Calculated properties

Mo3Ag (P2/m) by EAM (force field) -> volume 16.4 Å³ per atom
MgCdHgSe3 (P3m1) by PBEsol+D3(BJ) -> lowest optical phonon at the zone centre (negative if imaginary) 19.86 cm⁻¹
LaBiIn2O6 (P-3m1) by PBEsol -> hole mass (harmonic mean over directions) 1.971 m_e
Mg2TiSiO6 (R3), at 3 GPa by PBE (remark: without LO-TO splitting) -> top optical phonon 716 cm⁻¹